Calculated properties

GePtS₂Se₂, Se-site I in a sheet, 1 out of 12 by GGA-PBEsol -> substitution energy 0.62 eV
NiCu(112̄0) in P6̄m2, thickness t = 6.2 Å by GGA-PBE -> density of states within about 0.2 eV of the Fermi level 1.275 states/eV per atom
Sn2SSe in Pmn21, neutral S-on-Se antisite, 32-atom cell, from the pure elements by LDA (remark: doubtful: it includes the strain energy of another functional's geometry) -> formation energy -0.19 eV
VCoSi in F4̄3m, Co-site Pd, dopant: Pd, 12.5% by optB86b-vdW -> calculated widest gap near the Fermi level 0.521 eV, calculated gap between filled and empty levels 0.000 eV
Ru11Rh in Amm2, neutral Ru vacancy (site 8 of 8), 36-atom cell by r²SCAN -> density of states within about 0.4 eV of the Fermi level 0.867 states/eV per atom
Ge3Sn in P3m1, Ga substituting for Ge (next to 1 Ge and 3 Sn), 1 in 27 by GGA-PBEsol -> substitution energy 0.05 eV
Ba₂Fe₄S₃Se₃ in Amm2 by GGA-PBE (remark: doubtful) -> density of states within about 0.4 eV of the Fermi level 0.653 states/eV per atom
Zn₄Se₂TeS(100) in I4̄2m, thickness t = 11.4 Å by GGA-PBEsol -> ionization energy 4.80 eV